First-principles data

Within DFT (r2SCAN), cesium telluride (Cs2Te) (space group Cmcm, no. 63) is found to have an atomic volume of 56.0 Å3/atom.
Within GW (G0W0 from HSE06), potassium tetrafluoropalladate(II) (K2PdF4) (space group P4/mmm, no. 123) is found to have a calculated E_g of 6.03 eV.
Tl2HgTe4 (space group I-4, no. 82) was studied in r2SCAN+rVV10, where its atomic volume equals 35.8 Å3/atom.
Within DFT (r2SCAN), Ca2CN (space group P-1, no. 2) is found to have a magnetic moment of 0.00 Bohr magnetons per atom.